1. InGaZnO$_{4}$ (amorphous), hydroxyl's O at interstitial H (charge +1): HSE06 ΔSCF on r²SCAN geometries (remark: a learned potential made the glass; some sites aren't minima in HSE06; some sites include a lasting rearrangement of the glass) O 1s XPS BE shift variability between sites (1 SD, n = 66) 0.45 eV
2. amorphous In-Ga-Zn oxide (In:Ga:Zn = 10:1:1), hydroxyl's O at interstitial H (charge -1; with two electrons trapped on metals): r²SCAN ΔSCF (remark: a learned potential made the glass; most sites may ionize in a larger cell; some sites aren't minima in HSE06; most sites include a lasting rearrangement of the glass; most sites are probably less stable than at charge +1) O 1s XPS BE shift variability between sites (1 SD, n = 30) 0.46 eV